First-principles data

Crystal  Space group  Theory  Remark  Formation energy [eV atom⁻¹]
trigonal Ge3S4Te2  P3m1  HSE06  doubtful: it includes the strain energy of another functional's geometry  -0.04
Ge2Si3  P63/mmc  PBEsol  -  0.29
rhombohedral Nb3Mo3AgAl  R3  HSE06  -  0.06
W2IrNi  Pmm2  PBEsol  -  -0.14
Mo2BSi  P63/mmc  r2SCAN  -  -0.32
trigonal BaAg2SeTe  P3m1  r2SCAN  -  -0.96
tetragonal Ti2FeH2  I4/mmm  MS-PBEl  -  -0.40
tetragonal TiPd3Zn2  P4/mmm  MACE-MPA-0 (machine-learned potential)  -  -0.57